First-principles data

crystal & system & method & remark & quadrupole coupling constant C_Q of ¹¹⁵In [MHz] & η$_Q$ \\
\hline
InGaZnO$_4$ (amorphous, low density, 5.24 g/cm³) & In atom (bonded to 5 O; 2.74 Å from the defect) at interstitial H (charge +1; as a hydroxyl; nearest metals Zn at 2.6 Å, In at 2.6 Å, In at 2.7 Å, Zn at 2.9 Å and Zn at 3.1 Å) & r2SCAN & such values missed their lab check, which had only other elements; a learned potential made the glass & 250 & 0.74 \\
amorphous indium gallium zinc oxide with an atomic ratio of In:Ga:Zn = 2:1:2 & In atom (bonded to 6 O; 2.91 Å from the defect) at interstitial H (charge -1; as a hydroxyl; nearest metals Ga at 2.3 Å, In at 2.4 Å, Zn at 2.7 Å, In at 2.7 Å and Zn at 2.8 Å) & r2SCAN & such values missed their lab check, which had only other elements; a learned potential made the glass; it may ionize in a larger cell; metals trap two of the electrons, and in HSE06 such forms are almost never as stable as charge +1 & 117 & 0.81 \\